DFT results

We ran PBE+D3(BJ) on neutral V_S (site 2 of 4) in WMo3S4Se4 in P3m1, no. 156 (36-atom cell, μ_i = μ_i(pure element)) and found that its formation energy E_f is 3.4 eV. When neutral Zr_Ta in Zr2TaC3 (zirconium tantalum carbide) in P-3m1, no. 164 (24-atom cell, μ_i = μ_i(pure element)) is calculated with r²SCAN, the formation energy E_f is -0.6 eV. We ran MACE-MPA-0 (machine-learned potential) on neutral C_i in Si4GeC3 in P-43m, no. 215 (32-atom cell, μ_i = μ_i(pure element)) and found that its formation energy E_f is 1.0 eV. When neutral V_Al (site 3 of 4) in Ag2CuAl9 intermetallic in P4/mmm, no. 123 (24-atom cell, μ_i = μ_i(pure element)) is calculated with PET-OMAD-S (machine-learned potential), the formation energy E_f is 0.3 eV. When neutral Ar_i in GeSi5N8 in Pm, no. 6 (28-atom cell, μ_i = μ_i(pure element)) is calculated with LAK (remark: doubtful: it includes the strain energy of another functional's geometry), the formation energy E_f is 3.6 eV. When neutral Ba_Sr (site 2 of 2) in Ba2Sr2MoRuO8 in Amm2, no. 38 (28-atom cell, μ_i = μ_i(pure element)) is calculated with GGA-PBEsol (remark: doubtful: it includes the strain energy of another functional's geometry), the formation energy E_f is 0.0 eV. When neutral V_Ga (next to 8 Co and 6 Ga) in IrCo2Ga3 intermetallic in P4/mmm, no. 123 (24-atom cell, μ_i = μ_i(pure element)) is calculated with GGA-PBEsol, the formation energy E_f is 2.1 eV. We ran GGA-PBE on neutral V_As (site 3 of 4) in GaAl4PAs4 in R3m, no. 160 (40-atom cell, μ_i = μ_i(pure element)) (remark: doubtful) and found that its formation energy E_f is 3.8 eV. When neutral Mo_i in Ti2Mo2CN in I-4m2, no. 119 (30-atom cell, μ_i = μ_i(pure element)) is calculated with GGA-PBEsol (remark: doubtful: it includes the strain energy of another functional's geometry), the formation energy E_f is 3.1 eV. We ran r²SCAN on a neutral Cl-on-Br antisite in Li2ClBr in R-3m (28-atom cell, from the pure elements) (remark: doubtful: it includes the strain energy of another functional's geometry) and found that its formation energy E_f is -0.4 eV. We ran GGA-PBE on neutral V_O in PbSiO3 (lead metasilicate) in Pm-3m, no. 221 (40-atom cell, μ_i = μ_i(pure element)) (remark: doubtful: it includes the strain energy of another functional's geometry) and found that its formation energy E_f is 4.9 eV. When neutral H_i in rock-salt hafnium carbide in Fm-3m, no. 225 (Hf-rich limit, 32-atom supercell) is calculated with GGA-PBEsol (remark: doubtful: it includes the strain energy of another functional's geometry), the formation energy E_f is 0.7 eV.